Crystal & Symmetry & System & Functional & Remark & Result \\
\hline
Si dangling bond (backed by two Si and one O) with B in place of the Si near the interface of Al2O3 on Si(001) & - & in the silicon layer, 0.6 Å away from interface 2 with Al$_{2}$O$_{3}$, bottom (001) face & r²SCAN & one site in one model; not checked against measurements & passivation reaction energy (negative if exothermic) exchanging atoms with α-rhombohedral B and Si (Fermi level at mid-gap of Si) -0.08 eV \\
hydroxylated α-cristobalite SiO$_{2}$(101) (single silanols, 4.9 OH/nm²) & - & reaction O-SiH(NMe2)2* + NH2 → O-SiH(NMe2)(NMeCH2)* + NH3 (hydrogen abstraction by a radical; following O-H* + SiH(NMe2)3 → O-SiH(NMe2)2* + HNMe2; the grafted Si is bonded to one O of the surface), calculated in a cell of 1.63 square nanometers & transition-state theory on RPBE//r2SCAN+rVV10 & not checked against measurements; depends by tenths of an eV on whether the radical is hydrogen-bonded; depends on whether the radical takes a hydrogen bond & log10 of the rate of crossing the barrier in s⁻¹ (from the gas at 1 Torr, per free site, 100 °C) 3.5; log10 of the rate of crossing the barrier in s⁻¹ (from the gas at 1 Torr, per free site, 200 °C) 3.4; log10 of the rate of crossing the barrier in s⁻¹ (from the gas at 1 Torr, per free site, 300 °C) 3.4; log10 of the rate of crossing the barrier in s⁻¹ (from the gas at 1 Torr, per free site, 400 °C) 3.4 \\
pre-reaction complex of the gas-phase reaction HfI$_{4}$ + Si(OH)(OSiH$_{3}$)$_{3}$ → Hf(OH)I$_{3}$ + SiI(OSiH$_{3}$)$_{3}$ & - & singlet; second reactant: a molecular model of a lone silanol; surface modeled: silica & PW6B95-D3(BJ)//ωB97X-D3(BJ) & not checked against measurements & enthalpy at 298 K relative to the separated reactants -97.0 kJ/mol \\
amorphous TiO2 with 4.1 OH per nm² & - & reaction MoCl5 → MoCl4* + Cl* at a full inhibitor layer of acetic acid (bound by AcOH + OH* → C2H3O2* + H2O; 4.1 per nm²), less one molecule per cell,, 1.46 nm² cell & HSE06-D3(BJ)//r2SCAN+rVV10 & not checked against measurements; one patch of a glass that a learned potential made & transition-state energy (relative to the separated reactants) -0.52 eV; activation barrier (from the adsorbed state) 0.86 eV; shift of the transition-state energy by the inhibitor (inhibited less uninhibited surface, each at its best site) 1.05 eV; reaction energy (from the separated reactants to the adsorbed products) -0.82 eV \\
L10 CuAu & P4/mmm & (110) top surface, current in that plane and perpendicular to [001], single crystal with fully diffuse surfaces & RPBE + a Boltzmann size-effect model & not checked against measurements; its bulk resistivity comes from a calculation that missed its lab check; the lattice has imaginary phonons at 295 K in one or more functionals & thin-film resistivity at 295 K (5 nm thick) 8.02 μΩ cm; thin-film resistivity at 295 K (10 nm thick) 5.94 μΩ cm; thin-film resistivity at 295 K (20 nm thick) 4.69 μΩ cm \\
a free-standing (011) film of 8 cation layers cut from polar orthorhombic (Pca21) HfO2 & - & polar axis c, with 1 × (O²⁻ added on the positive face and O²⁻ taken off on the negative face) per 37 Å² cell & r2SCAN+rVV10 & not checked against measurements; it may have no barrier to the lower form; only metastable & vacuum level at the polarization's positive face minus that at its negative face 1.67 eV \\
Cu & Fm-3m & step along [1-12] on the (110) surface, unreconstructed, one layer high, from the vicinal (11 9 -1) surface with terraces 10.3 Å wide & GGA-PBEsol & the same calculation in r2SCAN+rVV10 missed its lab check & step formation energy per period 176 meV; step formation energy per length 40.3 meV/Å \\
EtSH adsorbed on bare Ru(0001) & - & coverage 0.99 per nm², intact & RPA@PBEsol//r2SCAN+rVV10 & this method missed its lab check; at best metastable, as a reacted form is lower in r2SCAN+rVV10 & adsorption energy (negative if bound) -1.47 eV \\
wurtzite AlN & - & substitutional Y on the Al site next to substitutional O on the N site, minimum-energy configuration at every charge state & DD-r2SCAN & not checked against measurements & lowest principal value of the elastic dipole (positive if it expands the crystal) (charge +1, Fermi level at the valence band top) 11.5 eV; middle principal value of the elastic dipole (positive if it expands the crystal) (charge +1, Fermi level at the valence band top) 14.3 eV; highest principal value of the elastic dipole (positive if it expands the crystal) (charge +1, Fermi level at the valence band top) 18.2 eV \\
a-InGaO (In:Ga = 2:1) & - & H atom (of a hydroxyl; nearest O at 0.978 and 1.81 Å; its O has Ga at 1.91 Å (which has 5 O), Ga at 2.08 Å (5 O), In at 2.52 Å (6 O)) at interstitial H (charge +1; as a hydroxyl; nearest metals Ga at 2.4 Å, In at 2.4 Å, Ga at 2.6 Å, Ga at 2.6 Å and In at 2.8 Å) & LAK on r2SCAN geometries & such values missed their lab check, which had only other elements; a learned potential made the glass; includes a lasting rearrangement of the glass & quadrupole coupling C_Q of ²H 0.247 MHz; field-gradient asymmetry η 0.11 \\
F on O's site in amorphous Ga-Zn oxide (Ga:Zn = 2:1) & - & at an O site originally bonded to Ga at 1.87 Å, Ga at 1.90 Å, Ga at 1.94 Å, Fermi level at the conduction band minimum, against ½F2 and ½O2 & HSE06 (relaxed in HSE06) & a learned potential made the glass; not checked against measurements; one site in one model & formation energy (charge +1) 0.83 eV; formation energy (charge -1) 0.51 eV \\
N dangling bond (backed by two Si) near the interface of Si$_{3}$N$_{4}$ on the polar faces of GaN & - & 2.4 Å into the amorphous Si3N4 from interface 2, the N face, (000-1), of GaN against Si3N4, total charge 0, reaction: N• + H2 → N-H + H & r²SCAN & one path at one site in one model; the released atom ends up bonded, not free; not checked against measurements & energy of the initial state relative to the neutral dangling bond alone and H2 in the gas 0.36 eV; energy of the transition state relative to the neutral dangling bond alone and H2 in the gas 1.27 eV; reaction energy from separated reactants to separated products 0.57 eV \\
amorphous Si3N4 with 4.3 NH2 and 4.3 NH per nm² & - & reaction N-H* + HfCl4 → N-HfCl3* + HCl at a full inhibitor layer of trichloro(propyl)silane (bound by Si(nPr)Cl3 + H* → SiC3H7Cl2* + HCl; 2.6 per nm²), less one molecule per cell,, 1.16 nm² cell & ωB97M-V//r2SCAN+rVV10 & not checked against measurements; an unconfirmed saddle; its edge-sharing tetrahedra may be unusually reactive; one patch of a glass that a learned potential made; the slab has a lower form & transition-state energy (relative to the separated reactants) 0.79 eV; activation barrier (from the adsorbed state) 1.41 eV; shift of the transition-state energy by the inhibitor (inhibited less uninhibited surface, each at its best site) 2.11 eV \\
amorphous InGaZnO$_{4}$ with a low mass density of 5.24 g cm⁻³ & - & O atom (bonded to 1 In, 1 Ga and 1 Zn; 2.57 Å from the defect) at interstitial H (charge -1; as a hydroxyl; nearest metals Zn at 2.5 Å, In at 2.7 Å, In at 2.7 Å, Zn at 3.1 Å and In at 3.3 Å) & r²SCAN & not checked against measurements; a learned potential made the glass; it may ionize in a larger cell; metals trap two of the electrons, and in HSE06 such forms are almost never as stable as charge +1; includes a lasting rearrangement of the glass; without the cell's charged background, about 0.2 eV higher per unit of positive charge; with the core hole its sign may differ & initial-state O 1s binding-energy shift (relative to its element's mean in the defect-free film) 0.00 eV; initial-state O 1s binding-energy shift (relative to the same atom without the defect) 0.20 eV \\
W(110) (clean surface) & - & Cl atom (in Cl3MoO; bonded to Mo, and to 3 W of the surface) of the adsorbed product of the step MoOCl4 → MoOCl3* + Cl*, areal coverage of 0.88 per square nanometer & r2SCAN on r2SCAN+rVV10 geometries & not fully relaxed in its magnetic state; the product may have lower forms & Bader charge of Cl (ground state) -0.62 e; Bader charge of Cl (with the core hole, counting its charge) -0.11 e; adsorbate's gain of Bader electrons with the core hole (which overstates the charge transfer) 0.61 \\
gaseous (CF3)2C=CH2⁻ & - & doublet, anion of: hexafluoroisobutene & ωB97X-D3(BJ) & - & lowest Hirshfeld spin population on one C atom that bears no H 0.05; highest Hirshfeld spin population on one C atom that bears no H 0.21; lowest Hirshfeld spin population on one F atom 0.00; highest Hirshfeld spin population on one F atom 0.02 \\
clean RuAl(110) surface after uptake of 8.0 O atoms/nm² & - & simulation cell with a 1.00 nm² cross-section parallel to the surface & r2SCAN+rVV10 & a rebuilt layer, which a real surface needn't reach; r2SCAN+rVV10's magnetism here may be an artefact & number of broken back bonds in the cell 28 \\
rock-salt MgO & - & substitutional C on the O site, charge +3, spin 1/2, about Cs symmetry, nucleus: C with 2 O at 1.43 Å and 4 Mg at 1.97 to 2.40 Å, part of the defect and with the most spin & DD-PBE0 on HSE06 geometries & this charge is never the stable one & isotropic ¹³C hyperfine coupling a 128 MHz; axial ¹³C hyperfine coupling b (A∥ = a + 2b) 77.2 MHz; net spin on the atom (in its Voronoi cell) 0.632 electrons \\
aqueous cleavage of the Si-H bond of Si(SiH3)(CH3)(OH)-H (a cluster model of silicon with carbon) by HF2⁻ & - & associative pathway, 3 additional explicit waters, etchant concentration 1 mol/L & ωB97M-V/SMD//B3LYP-D4 & this method missed its lab check & Gibbs energy of the reactant complex relative to the separated reactants (25 °C) 20.7 kJ/mol; Gibbs energy of the first transition state relative to the separated reactants (Si-F forms and 2 H transfers, 25 °C) 58.7 kJ/mol; Gibbs energy of the intermediate relative to the separated reactants (adduct, 25 °C) 42.7 kJ/mol; Gibbs energy of the second transition state relative to the separated reactants (Si-H breaks and H transfer, 25 °C) 60.1 kJ/mol; Gibbs energy of the product complex relative to the separated reactants (25 °C) -74.4 kJ/mol \\
amorphous oxide with a metal composition of In:Ga:Zn = 2:2:1 & - & O atom (bonded to 2 In, 1 Ga and 1 Zn at 1.91 to 2.30 Å), quenched structure 2, no defects & r2SCAN with semicore states & such values missed their lab check; a learned potential made the glass & quadrupole coupling C_Q of ¹⁷O -4.36 MHz \\
gas-phase reaction Ga(OEt) → Ga + OEt & - & - & a collision-limit estimate on r2SCAN-D4//PBE0-D3(BJ) & not checked against measurements & log10 of an upper bound on the high-pressure rate constant in s⁻¹ (200 °C) -25.6; log10 of an upper bound on the high-pressure rate constant in s⁻¹ (300 °C) -18.2; log10 of an upper bound on the high-pressure rate constant in s⁻¹ (400 °C) -12.9 \\
wurtzite InN & No. 186 & substitutional Al on the In site, charge state 0, defect concentration 1×10²⁰ cm⁻³, orientational average & r2SCAN + T-matrix and Boltzmann transport & this method missed its lab check & lattice thermal conductivity at 300 K (with only the defect's mass change) 71.3 W/(m K); lattice thermal conductivity at 300 K (with only the defect's force-constant change) 83.6 W/(m K) \\
H-covered 4H-SiC(0001) & - & neutral N atom on Si's site, 0.98 nm² cell & r2SCAN+rVV10 & includes a rearrangement of the surface; its k-points omit Γ, so the gap may be too wide; the dopant has lost some of that site's bonds & calculated gap of the thin slab with its surface states (with N in the fifth atomic layer) 1.12 eV \\
metal–insulator–metal stack of o-Hf$_{0.5}$Zr$_{0.5}$O$_{2}$ and two W(001) contacts, enriched in oxygen by 6.0 atoms per nm² & - & O atom (bonded to 1 Al at 1.80 Å, 1 W at 2.01 Å and 1 Zr at 2.20 Å; bonded to the added Al; 1.9 Å into the orthorhombic Hf0.5Zr0.5O2 from the electrode's outer plane that the polarization points towards) at Al on Zr's site (3.1 Å into the orthorhombic Hf0.5Zr0.5O2 from the electrode's outer plane that the polarization points towards) in a stack & r2SCAN ΔSCF & atoms' shifts narrowly missed their lab check; one small model of the interface; the stack has a lower, rebuilt form; the shift's zero is unsure by a few tenths of an eV & core-level O 1s binding-energy shift (relative to the mean line 3 to 5.5 Å from the metal in the orthorhombic Hf0.5Zr0.5O2 without the defect) -0.50 eV \\
bare Si(100), with buckled dimers (p(2×2)) & - & surface Si atom (bonded to 3 Si, and to Al of the adsorbate; 0.4 Å below the adsorbate-free surface's top heavy atom) beside intact adsorbed AlMeCl2, coverage 0.85 per nm² & HSE06 ΔSCF on r2SCAN+rVV10 geometries & its lab check passed, but had no case like this; at best metastable, as a reacted form is lower & core-level Si 2p3/2 binding energy (from the vacuum level of the adsorbate-free surface, calibrated to one measured line) 104.19 eV; core-level Si 2p3/2 binding-energy shift (relative to the substrate's own line) -0.10 eV \\
gaseous ZrF4(thf) & - & name: tetrafluoro(tetrahydrofuran)zirconium & ωB97M-V//ωB97X-D3(BJ) & the ion is at best metastable & Zr 4d share of the extra electron's orbital in the relaxed anion 61 %; Zr 5s share of the extra electron's orbital in the relaxed anion 25 %; F 2p share of the extra electron's orbital in the relaxed anion 6 %; share of the extra electron's orbital in the relaxed anion that lies outside the free atoms' occupied shells 6 %; root-mean-square radius of the extra electron's orbital in the relaxed anion 1.8 Å \\
O at the Σ3 symmetric tilt boundary with (112) boundary plane and [1$\bar{1}$0] tilt axis in fcc Rh & - & Γ = 1/0.71 atoms/nm² & r²SCAN & only its sign was checked against measurements & Rice-Wang change in the work of separation per solute atom (negative if embrittling) (solute at its most stable site on either fracture surface) -2.35 eV; change in the work of separation per area (solute at its most stable site on either fracture surface) -0.53 J/m² \\
Mo(110) (clean surface) & - & Cl atom (bonded to Si, and to Mo of the surface; one of 2 alike) of intact adsorbed Si(nPr)Cl3, areal coverage of 0.89 per square nanometer & PBEsol ΔSCF on r2SCAN+rVV10 geometries & not checked against measurements; at best metastable, as a reacted form is lower & core-level Cl 2p3/2 binding-energy shift (relative to Cl bonded to Si in gaseous Si(nPr)Cl3, after adding the adsorbate-free surface's work function) -0.89 eV \\
bare TiN(100) slab & - & reaction Mo(NtBu)2(NMe2)2 → C12H29MoN4* + H* (by C-H scission, with the H going to the surface's N; Mo(NtBu)2(NMe2)2 = bis(tert-butylimido)bis(dimethylamido)molybdenum), cell footprint 1.78 nm² & optB88-vdW//r2SCAN+rVV10 & not checked against measurements; other bonds change too; the product is barely a minimum & reaction energy (from the separated reactants to the adsorbed products) -2.03 eV \\
atomic N adsorbed on fluorinated wurtzite ZnO(10-10), with 11.9 F per nm² & - & surface concentration 0.75E14 cm-2 & r2SCAN+rVV10 & the surface is metastable, as it has a lower form; a bond of the surface opens & deformation energy of the surface 3.51 eV; interaction energy of the deformed adsorbate and surface -5.17 eV; nonlocal dispersion term of the adsorption energy -0.12 eV; zero-point energy change on adsorption 0.11 eV; highest harmonic wavenumber of the adsorbate 1098 cm-1 \\
amorphous Al$_{2}$O$_{3}$ with 7.2 OH per 100 Å² of surface & - & bis(tert-butylimido)bis(dimethylamido)molybdenum adsorbed on a full inhibitor layer of aniline (bound by aniline + OH* → C6H6N* + H2O; 4.5 per nm²), less one molecule per cell,, in-plane cell area 1.11 nm², pressure of the gas 10 Pa & transition-state theory on HSE06-D3(BJ)//r2SCAN+rVV10 & not checked against measurements; crowded by its periodic images; one patch of a glass that a learned potential made; the slab has a lower form; with estimated vibrations & log10 of the equilibrium fractional coverage by the intact molecule, ignoring reactions (250 °C) -7.9 \\
SiCl$_{2}$I$_{2}$/MoSi$_{2}$(10$\bar{1}$1) (hexagonal phase, Si termination) & - & - & RPBE//rev-vdW-DF2 & the same calculation in rev-vdW-DF2 missed its lab check & adsorption energy (negative if bound) 0.29 eV; formation energy (against HCl(g), SiH4(g), HI(g) and H2(g)) -2.21 eV \\